DFT results

PBEsol run on AgLaO2 (space group R-3m) finished: Hill shear modulus = 24.22 GPa, Hill Young's modulus EH = 67.32 GPa, second-order elastic constant C11 = 153.4 GPa, second-order elastic constant C12 = 65.71 GPa, second-order elastic constant C13 = 72.41 GPa, second-order elastic constant C33 = 195.1 GPa
PET-OMat-S (machine-learned potential) run on PtPd2Au (space group C2/m) finished: volume = 16.0 Å³ per atom
r2SCAN+D3(BJ) run on Ca2Mg3Y (space group P4/mmm), (110) surface, 10.8 Å film finished: density of states N(E) averaged over approximately EF ± 0.2 eV = 0.871 states/eV per atom
MACE-MPA-0 (machine-learned potential) run on Li3PS4 (space group I-42m) finished: formation energy from the elements = -0.94 eV per atom
HSE06 run on (111) Ni2Si surface (space group Fm-3m), 15.2 Å film finished: vacuum work function = 4.55 eV [measured: Ni2Si (Pnma): work function 4.94 eV]
PET-OMat-S (machine-learned potential) run on La2Ir4GeAs3 (space group P-4m2), gallium incorporated on the germanium sublattice (GaGe), 1 in 4 finished: ΔE_sub = 0.10 eV
HSE06 run on (100) CaPtPdGa2 surface (space group P4/nmm), 6.1 Å film (remark: doubtful: it includes the strain energy of another functional's geometry) finished: surface formation energy = 1.04 J m-2
r2SCAN run on CuGePSe (space group R3m), antimony incorporated on the selenium sublattice (SbSe), 1 in 13 finished: density of states N(E) averaged over approximately EF ± 0.4 eV = 0.210 states/eV per atom
HSEsol run on Ni2As (space group Fm-3m), (111) surface, 6.2 Å film finished: density of states N(E) averaged over approximately EF ± 0.2 eV = 0.433 states/eV per atom
HSE06+D3 run on Mo2SSe2Te (space group C2/m), sheet, 1 layer finished: computed smallest direct gap = 2.017 eV
r2SCAN run on (0001) Fe3Pt surface (space group P63/mmc), 14.9 Å film finished: density of states N(E) averaged over approximately EF ± 0.2 eV = 0.794 states/eV per atom, spin polarization P close to the Fermi level = -70.45 %, max. atomic spin moment ms = 3.172 Bohr magnetons
AM05 run on (110) Hf2CN surface (space group P4/nmm), 4.6 Å film (remark: doubtful) finished: density of states N(E) averaged over approximately EF ± 0.2 eV = 0.255 states/eV per atom